DFT results

A neutral vacant Ta site (Va(Ta)) in VTaCSi in P3̄m1 (32 atoms per supercell) was studied in DFT-PBEsol, where its density of electronic states g(E) within roughly 0.4 eV on either side of the Fermi level equals 0.463 states/eV per atom.
CaLaSe₂ in P4/mmm was studied in SOGGA11, where its density of electronic states g(E) within roughly 0.4 eV on either side of the Fermi level equals 0.340 states/eV per atom.
NbMoCo₄ in R3̄m was studied in DFT (r2SCAN), where its density of electronic states g(E) within roughly 0.4 eV on either side of the Fermi level equals 1.084 states/eV per atom, its spin polarisation near the Fermi level equals -15.43 % and its largest atomic spin magnetic moment equals 1.860 μ_B.
Mo₃S₃Br in R3̄ was studied in SOGGA11, where its density of electronic states g(E) within roughly 0.4 eV on either side of the Fermi level equals 0.587 states/eV per atom.
Ni₄CuIn in F4̄3m was studied in DFT (LDA) (remark: not the ground state; doubtful), where its density of electronic states g(E) within roughly 0.4 eV on either side of the Fermi level equals 0.993 states/eV per atom.
Within DFT (LDA), Fe₅Co₄Ni in P4/m is found to have a density of electronic states g(E) within roughly 0.4 eV on either side of the Fermi level of 1.144 states/eV per atom, a spin polarisation near the Fermi level of -66.09 % and a largest atomic spin magnetic moment of 2.608 μ_B.
A neutral vacant Al site (Va(Al)) (site 4 of 6) in Re₄Al₁₁ in P1̄ (30 atoms per supercell) was studied in r2SCAN+D3(BJ)+SOC, where its density of electronic states g(E) within roughly 0.4 eV on either side of the Fermi level equals 0.346 states/eV per atom.
Pt₃Te₂Se in R32 was studied in SCAN, where its density of electronic states g(E) within roughly 0.4 eV on either side of the Fermi level equals 0.538 states/eV per atom.
Within r2SCAN+SOC, a neutral Y antisite on the Rh site (Y(Rh)) (9-fold site) in Y₃Rh₄In₇ in P1̄ (28 atoms per supercell) is found to have a density of electronic states g(E) within roughly 0.4 eV on either side of the Fermi level of 0.494 states/eV per atom.
A neutral Ag-on-Ce antisite in CeAgAs2 in P4/nmm (32-atom cell) was studied in DFT (r2SCAN) (remark: doubtful), where its density of electronic states g(E) within roughly 0.4 eV on either side of the Fermi level equals 0.801 states/eV per atom.
Co₂Ni₂CuRu₂ in Pm was studied in DFT-PBEsol, where its density of electronic states g(E) within roughly 0.4 eV on either side of the Fermi level equals 1.341 states/eV per atom, its spin polarisation near the Fermi level equals -1.48 %, its largest atomic spin magnetic moment equals 1.694 μ_B and its formation energy referenced to the R3m phases of Co₂Ni₂Cu₃ and Co₂Ni₂Ru₃ equals 62.33 meV per atom.
A neutral Sn antisite on the Pt site (Sn(Pt)) in NbSnPt₂S₈ in C2/m (24 atoms per supercell) was studied in DFT (r2SCAN) (remark: doubtful: the cells may differ in a second way, such as a distortion that only some of them made, so their differences needn't come from the stated change), where its density of electronic states g(E) within roughly 0.4 eV on either side of the Fermi level equals 0.191 states/eV per atom.
Y₃Pt₂Au₃ in P31m was studied in rVV10, where its density of electronic states g(E) within roughly 0.4 eV on either side of the Fermi level equals 0.566 states/eV per atom.
Within r2SCAN+SOC, Y at the Sc position (Y(Sc)) (11-fold site) in Sc₆RuTe₂ in P31m (1 out of 18) is found to have a density of electronic states g(E) within roughly 0.4 eV on either side of the Fermi level of 0.828 states/eV per atom.
A neutral Ta antisite on the Mo site (Ta(Mo)) in Ta₃Mo in I4/mmm (32 atoms per supercell) was studied in hybrid DFT (HSE06), where its density of electronic states g(E) within roughly 0.4 eV on either side of the Fermi level equals 0.897 states/eV per atom.
Within HSE06+D3(BJ), Pt5S5Se4Te in P3m1 is found to have a density of electronic states g(E) within roughly 0.4 eV on either side of the Fermi level of 0.171 states/eV per atom.